We ran ωB97X-D3(BJ) on the first-order saddle point on the gas-phase ligand-exchange pathway from MoH(O)₂I + SiH₄ to MoH₂(O)₂ + SiH₃I (via the spin-singlet route) and found that its r(Mo–I) for the bond being broken is 2.72 angstrom, its Mayer bond order (MBO) of the Mo–I bond being broken is 0.72, its r(Si–H) for the bond being broken is 1.71 angstrom, its Mayer bond order (MBO) of the Si–H bond being broken is 0.38, its r(Mo–H) for the bond being formed is 1.79 angstrom and its Mayer bond index for the forming Mo-H bond is 0.52.